| Formula | Functional | Remark | Reaction energy from total electronic energies [eV] | Reaction free energy ΔG(T = 200 °C, pi = 1 bar for each gas) [eV] | Reaction free energy ΔG(T = 300 °C, pi = 1 bar for each gas) [eV] | Reaction free energy ΔG(T = 400 °C, pi = 1 bar for each gas) [eV] |
|---|---|---|---|---|---|---|
| reaction Ru(CH3)Cp(CO)2(g) + 3 N2H4(g) → Ru(s) + 6 HCN(g) + 2 CO(g) + 7 H2(g) | rev-vdW-DF2 | this method missed its lab check, putting depositions too far uphill | 8.53 | -0.78 | -2.31 | -3.85 |
| the reaction MoBr4(g) + 2 CH3CH2OH(g) → Mo(s) + 2 CH3CHO(g) + 4 HBr(g) | RPBE//rev-vdW-DF2 | this method missed its lab check, putting depositions too far uphill | 2.59 | 0.12 | -0.27 | -0.67 |